Calculated properties

Cs2Rb6K6Si4Te3F24 (space group R-3m) was studied in r2SCAN, where its formation enthalpy equals -2.98 eV/atom.
ZnHgSeS (space group R3m) was studied in r2SCAN, where its formation enthalpy equals -0.52 eV/atom.
Within HSE06 (on a learned potential's structures, which DFT didn't relax again where its forces were small, with any size correction from that potential's own relaxations, and in HSE06's lattice), 3C-silicon carbide (ion: Cu, by: interstitial, directions: 1) is found to have a HSE06-calculated migration energy Em of Cu_i along the easiest route of 1.62 eV.
The (01-11) surface of LiYMgN2 (space group P3m1) was studied in r2SCAN (remark: may be polar), where its surface energy γ equals 1.23 J/m².
Within HSE06, PdNiP4 (space group P-1) is found to have a calculated smallest direct band-gap energy Eg,dir of 1.27 eV and a calculated band gap with SOC of 0.85 eV.
Al5O8 (space group P63mc) was studied in r2SCAN, where its formation enthalpy equals -3.07 eV/atom.
PbSeO3 (space group P21/m) was studied in r²SCAN+rVV10, where its formation enthalpy equals -1.16 eV/atom. Measurements on it find a formation enthalpy of -127.3 kcal/mol (298 K).
Within r2SCAN, the (11-20) face of Ga2BeO4 (space group R-3) is found to have a surface energy γ of 1.39 J/m².
Within HSEsol, Zr2PdZn11Ba12S28 (space group Cm) is found to have a calculated smallest direct band-gap energy Eg,dir of 1.63 eV, a calculated band gap with SOC of 1.50 eV, a mass density of 4.54 g/cc and an energy above the lowest-energy combination of other phases of 57 meV/atom.
Within SCAN, Os2ThSiC (space group Cmcm) is found to have a net magnetization of 0.00 Bohr magnetons per atom.
Within r2SCAN, Ir2Ti3O10 (space group Cmmm) (remark: the magnetic order is undecided) is found to have a largest atom-resolved magnetic moment of 0.37 μ_B, a magnetization of 0.01 T, an abs((N_↑ − N_↓)/(N_↑ + N_↓)) at EF of 2 % and a FM stabilisation energy against the most favourable competing order of -1 meV per magnetic atom.
Bi10MnTe7 (space group P-3m1) was studied in r²SCAN+U+rVV10, where its exfoliation energy equals 27.4 meV/Å^2 and its exfoliation energy per unit area without the van der Waals term equals 10.6 meV/Å^2.
lithiated spinel VLiO2 was studied in r2SCAN (remark: the magnetic order is undecided), where its largest atom-resolved magnetic moment equals 1.40 μ_B and its magnetization equals 0.00 T.
Sc7Bi8AcSr16O48 (space group P-1) was studied in HSE06, where its formation enthalpy equals -2.45 eV/atom.
Within r²SCAN+rVV10, the (0001) face of Ta2Zn4O9 (space group P-3c1) (against: CdTe) is found to have a semilocal ionisation potential IP = E_vac − EV of 6.24 eV and an electron affinity (semilocal DFT) of 2.74 eV.
Within r2SCAN, SnGe3O8 (space group Immm) is found to have a mass density of 6.42 g/cc, an energy above the lowest-energy combination of other phases of 42 meV/atom and a cohesive energy of the solid of 4.92 eV/atom.